Relaxed structures from a DFT study of the reaction Ir(Me-amd)(CO)2* → Ir(CH3NC(CH3)NCH2)(CO)2* + H* on Ir(111) precovered with 23.0 B per nm²

They can include metastable forms and reference structures, such as a clean host or a free molecule. Learned potentials proposed many of the starting structures, and made any amorphous part.

A slab (B37Ir150), relaxed in rev-vdW-DF2 with the first 100 atoms held:
187
Lattice="13.643 0 0 -6.8215 11.8152 0 0 0 30" pbc="T T F"
Ir 1.364 0.788 6
Ir 4.093 0.788 6
Ir 6.821 0.788 6
Ir 9.55 0.788 6
Ir 12.279 0.788 6
Ir 0 3.151 6
Ir 2.729 3.151 6
Ir 5.457 3.151 6
Ir 8.186 3.151 6
Ir 10.914 3.151 6
Ir -1.364 5.514 6
Ir 1.364 5.514 6
Ir 4.093 5.514 6
Ir 6.822 5.514 6
Ir 9.55 5.514 6
Ir -2.729 7.877 6
Ir 0 7.877 6
Ir 2.729 7.877 6
Ir 5.457 7.877 6
Ir 8.186 7.877 6
Ir -4.093 10.24 6
Ir -1.364 10.24 6
Ir 1.364 10.24 6
Ir 4.093 10.24 6
Ir 6.822 10.24 6
Ir 0 0 8.228
Ir 2.729 0 8.228
Ir 5.457 0 8.228
Ir 8.186 0 8.228
Ir 10.914 0 8.228
Ir -1.364 2.363 8.228
Ir 1.364 2.363 8.228
Ir 4.093 2.363 8.228
Ir 6.822 2.363 8.228
Ir 9.55 2.363 8.228
Ir -2.729 4.726 8.228
Ir 0 4.726 8.228
Ir 2.729 4.726 8.228
Ir 5.457 4.726 8.228
Ir 8.186 4.726 8.228
Ir -4.093 7.089 8.228
Ir -1.364 7.089 8.228
Ir 1.364 7.089 8.228
Ir 4.093 7.089 8.228
Ir 6.821 7.089 8.228
Ir -5.457 9.452 8.228
Ir -2.729 9.452 8.228
Ir 0 9.452 8.228
Ir 2.729 9.452 8.228
Ir 5.457 9.452 8.228
Ir 0 1.575 10.456
Ir 2.729 1.575 10.456
Ir 5.457 1.575 10.456
Ir 8.186 1.575 10.456
Ir 10.914 1.575 10.456
Ir -1.364 3.938 10.456
Ir 1.364 3.938 10.456
Ir 4.093 3.938 10.456
Ir 6.822 3.938 10.456
Ir 9.55 3.938 10.456
Ir -2.729 6.301 10.456
Ir 0 6.301 10.456
Ir 2.729 6.301 10.456
Ir 5.457 6.301 10.456
Ir 8.186 6.301 10.456
Ir -4.093 8.665 10.456
Ir -1.364 8.665 10.456
Ir 1.364 8.665 10.456
Ir 4.093 8.665 10.456
Ir 6.821 8.665 10.456
Ir -5.457 11.027 10.456
Ir -2.729 11.027 10.456
Ir 0 11.027 10.456
Ir 2.729 11.027 10.456
Ir 5.457 11.027 10.456
Ir 1.364 0.788 12.684
Ir 4.093 0.788 12.684
Ir 6.821 0.788 12.684
Ir 9.55 0.788 12.684
Ir 12.279 0.788 12.684
Ir 0 3.151 12.684
Ir 2.729 3.151 12.684
Ir 5.457 3.151 12.684
Ir 8.186 3.151 12.684
Ir 10.914 3.151 12.684
Ir -1.364 5.514 12.684
Ir 1.364 5.514 12.684
Ir 4.093 5.514 12.684
Ir 6.822 5.514 12.684
Ir 9.55 5.514 12.684
Ir -2.729 7.877 12.684
Ir 0 7.877 12.684
Ir 2.729 7.877 12.684
Ir 5.457 7.877 12.684
Ir 8.186 7.877 12.684
Ir -4.093 10.24 12.684
Ir -1.364 10.24 12.684
Ir 1.364 10.24 12.684
Ir 4.093 10.24 12.684
Ir 6.822 10.24 12.684
Ir 2.737 0.009 14.893
Ir 12.279 2.348 14.874
Ir 4.097 2.356 14.895
Ir 6.831 2.356 14.897
Ir 9.547 2.367 14.923
Ir 0.003 4.723 14.87
Ir 2.734 4.707 14.892
Ir 5.464 4.733 14.879
Ir 8.182 4.741 14.917
Ir 10.876 4.721 14.862
Ir -1.362 7.098 14.9
Ir 1.35 7.07 14.88
Ir 4.073 7.102 14.912
Ir 6.835 7.097 14.887
Ir 9.529 7.089 14.874
Ir -0.022 9.449 14.913
Ir 2.734 9.448 14.897
Ir 8.179 9.441 14.87
Ir -2.718 9.465 14.924
Ir 5.445 9.451 14.919
Ir -1.362 11.809 14.879
Ir 4.101 11.807 14.905
Ir 6.805 11.813 14.911
Ir 1.376 2.369 14.964
Ir 1.335 11.807 14.969
Ir -1.398 3.938 17.021
Ir -2.684 6.271 17.036
Ir 5.514 1.591 17.063
Ir 2.7 6.294 17.104
Ir 5.417 6.366 17.063
Ir 1.357 8.618 17.081
Ir -4.089 8.743 17.11
Ir -5.487 11.032 17.062
Ir 2.7 11.027 17.118
Ir 10.971 1.607 17.156
Ir 4.074 3.926 17.21
Ir 6.834 3.95 17.221
Ir -0.019 6.277 17.184
Ir 8.264 1.539 17.348
Ir 0.032 1.591 17.322
Ir 2.766 1.579 17.32
Ir 1.365 3.961 17.327
Ir 9.536 3.977 17.324
Ir 8.233 6.342 17.326
Ir 4.028 8.639 17.297
Ir 6.818 8.713 17.28
Ir -2.722 11.034 17.282
Ir 0.054 10.961 17.349
Ir -1.4 8.613 17.399
Ir 5.466 11.111 17.372
B 5.384 4.82 18.505
B -3.848 7.169 18.478
B 5.593 0.109 18.588
B 1.363 0.711 18.642
B -0.166 3.144 18.631
B 6.767 7.119 18.575
B 0.16 9.283 18.676
B 10.618 0.111 18.762
B 10.884 3.23 18.818
B 3.817 10.239 18.813
B 7.091 10.328 18.837
B 7.13 2.54 18.894
B 5.632 9.57 18.912
B 3.914 2.539 18.993
B 0.175 4.834 19.048
B -2.149 7.142 18.983
B -2.985 8.648 19.024
B -3.768 10.083 19
B 3.025 0.112 19.099
B 8.93 2.773 19.071
B 2.971 3.856 19.119
B 8 4.165 19.069
B 1.961 5.15 19.149
B 10.139 1.619 19.155
B 7.049 5.492 19.171
B 2.438 6.786 19.213
B 5.681 1.798 19.258
B -1.395 4.165 19.282
B 5.478 6.269 19.34
B 1.223 8.155 19.348
B -1.044 5.957 19.38
B 0.678 6.45 19.383
B -5.182 11.016 19.385
B 2.869 8.448 19.474
B 4.362 0.94 19.568
B 4.127 7.267 19.567
B 4.379 8.943 19.711
